According to r2SCAN, V_O + Cl near the interface of o-Hf0.5Zr0.5O2(100) on amorphous Al2O3 (within non-crystalline Al2O3, 0.0 Å from interface no. 1) (remark: one site in one model; not checked against measurements) has an energy required to remove the Cl atom to a free neutral atom at fixed defect charge +1 of 3.03 eV, an energy required to remove the Cl atom to a free neutral atom at fixed defect charge 0 of 2.36 eV, an energy required to remove the Cl atom to a free neutral atom at fixed defect charge -1 of 2.55 eV and a binding energy (positive if bound) relative to a free Cl atom (Fermi level at the CBM of orthorhombic Hf0.5Zr0.5O2) of 2.50 eV. According to HISS, an N dangling bond (backed by two Si) with added Cl near the interface of Si4O5N2 on Si(001) (4.5 Å into the amorphous Si4O5N2 from interface 2) (remark: one site in one model; the site was built around H, so may be tight; a lower structure may be missing; not checked against measurements) has an energy required to remove the Cl atom to a free neutral atom at fixed defect charge 0 of 2.37 eV, a chlorine binding energy referenced to the free atom for a Fermi level at the silicon valence band edge (positive when bound) of 2.32 eV, a chlorine binding energy referenced to the free atom for a Fermi level in the middle of the silicon band gap (positive when bound) of 1.61 eV and a dissociation energy to release a free Cl atom with the Fermi level at the CBM of Si (positive if bound) of 0.91 eV. According to HSE06, an As dangling bond backed by one each of As, Ga and In, with an Cl atom added, near the interface of Al2O3 on As-terminated In0.5Ga0.5As(001) (1.3 Å deep in In0.5Ga0.5As, measured from interface 2, its As-terminated (001) bottom face adjoining Al2O3) (remark: one site in one model; the site was built around H, so may be tight; a lower structure may be missing; the passivant also bonds to other atoms; a nearby site is lower; a lower state of another sort isn't counted; not checked against measurements) has an energy required to remove the Cl atom to a free neutral atom at fixed defect charge 0 of 2.57 eV. According to HISS, O vacancy with added Cl near the amorphous La2O3/amorphous SiO2 interface (within non-crystalline La2O3, 1.8 Å from interface no. 1) (remark: one site in one model; not checked against measurements) has an energy required to remove the Cl atom to a free neutral atom at fixed defect charge 0 of 5.35 eV. At the r2SCAN+rVV10 level, the Cl-decorated V_S near the interface between amorphous HfO2 and monolayer WS2 (distance to interface 1 = 1.5 Å, in 1L-WS2) (remark: one site in one model; includes a wider rearrangement of the stack; its depth differs with its charge; not checked against measurements) shows an energy required to remove the Cl atom to a free neutral atom at fixed defect charge -1 of 3.58 eV, an energy required to remove the Cl atom to a free neutral atom at fixed defect charge -2 of 4.14 eV and an atomic Cl binding energy (positive if bound), EF at the CBM of single-layer WS2 of 3.94 eV. At the HISS level, a Si dangling bond with N_3 back-bonding and an added Cl, near the Si3N4/Al0.25Ga0.75N interface on the polar faces (Si3N4/Al0.25Ga0.75N interface #2 (N-polar, (000-1)), 1.0 Å on the amorphous Si3N4 side) (remark: one site in one model; the site was built around H, so may be tight; a lower structure may be missing; not checked against measurements) shows an energy required to remove the Cl atom to a free neutral atom at fixed defect charge 0 of 3.89 eV, a Cl BE w.r.t. isolated atom (Fermi level at Al0.25Ga0.75N VB maximum, positive = bound) of 0.32 eV, a binding energy relative to an isolated Cl atom with the Fermi level at midgap of Al0.25Ga0.75N (positive = bound) of 2.62 eV and an energy cost of removing the bound Cl as a free atom with EF at the conduction band edge of Al0.25Ga0.75N of 3.32 eV. At the HSE06 level, the Si_2Ge≡Ge• dangling bond with added Cl, near the SiO2/relaxed Si0.5Ge0.5(001) interface (1.4 angstroms inside the Si0.5Ge0.5 from interface 1) (remark: one site in one model; the site was built around H, so may be tight; a lower structure may be missing; not checked against measurements) shows an energy required to remove the Cl atom to a free neutral atom at fixed defect charge 0 of 2.79 eV, a Cl BE w.r.t. isolated atom (Fermi level at Si0.5Ge0.5 VB maximum, positive = bound) of 2.76 eV, a binding energy relative to an isolated Cl atom with the Fermi level at midgap of Si0.5Ge0.5 (positive = bound) of 2.79 eV and an energy cost of removing the bound Cl as a free atom with EF at the conduction band edge of Si0.5Ge0.5 of 2.47 eV.